TaMo3 (space group Fm-3m, cubic) by PBEsol → density 12.30 g/cc, mean NN distance 2.739 Å, lattice parameter along the a axis 6.326 Å, average distance between Mo and its 8 nearest neighbours 2.739 Å, average distance between Ta and its 8 nearest neighbours 2.739 Å
ordered Al0.5InGa0.5O3 (space group R3, rhombohedral) by PBEsol → density 6.439 g/cc, mean NN distance 1.977 Å, lattice parameter along the a axis 5.236 Å, lattice parameter c 13.76 Å, average distance between In and its 6 nearest neighbours 2.182 Å, average distance between Al and its 6 nearest neighbours 1.949 Å
ordered Ga2Se1.5S1.5 (space group P1, triclinic) by PBE → density 4.180 g/cc, mean NN distance 2.379 Å, lattice parameter along the a axis 6.565 Å, b-axis length 6.654 Å, lattice parameter c 6.752 Å, average distance between Se and its 2 nearest neighbours 2.406 Å
ordered AgMg1.5Zn0.5 (space group P63/mmc, hexagonal) by r2SCAN → density 5.165 g/cc, mean NN distance 2.704 Å, lattice parameter along the a axis 5.757 Å, lattice parameter c 7.931 Å, average distance between Zn and its 6 nearest neighbours 2.619 Å, average distance between Mg and its 6 nearest neighbours 2.792 Å
Al4AsP2Sb (space group Pmm2) by PBE → density 3.223 g/cc, mean NN distance 2.453 Å, lattice parameter along the a axis 4.057 Å, b-axis length 8.123 Å, lattice parameter c 5.732 Å, average distance between As and its 4 nearest neighbours 2.471 Å
ordered AlP0.5As0.5 (space group Cm, monoclinic) by r2SCAN → density 3.067 g/cc, mean NN distance 2.391 Å, lattice parameter along the a axis 20.48 Å, b-axis length 3.941 Å, lattice parameter c 6.825 Å, β (conventional cell) 109.5 deg
ordered Sn0.25Si0.5Ge0.25O2 (space group P1, triclinic) by r2SCAN → density 3.429 g/cc, mean NN distance 1.675 Å, lattice parameter along the a axis 5.005 Å, b-axis length 5.021 Å, lattice parameter c 7.236 Å, average distance between Si and its 4 nearest neighbours 1.618 Å
ordered GaSc1.5Al0.5BN4 (space group C2, monoclinic) by PBE → density 4.246 g/cc, mean NN distance 1.767 Å, lattice parameter along the a axis 6.687 Å, b-axis length 7.777 Å, lattice parameter c 6.542 Å, β (conventional cell) 90.28 deg